r²SCAN predicts that a neutral Cu-site vacancy (VCu) in LaCu2O4 in #88 (supercell of 28 atoms) has a DOS within ~0.4 eV of E_F of 0.182 states/eV per atom, a spin polarization near E_F of 27.28 %, a total spin magnetic moment of the cell of 0.999 Bohr magnetons and a maximum spin magnetic moment on a single atom of 0.489 Bohr magnetons.
HSE12 gives Zn substituting for Cu in Cu2HgSnS2Te2 in C2 (1 in 8) a DOS within ~0.4 eV of E_F of 0.166 states/eV per atom.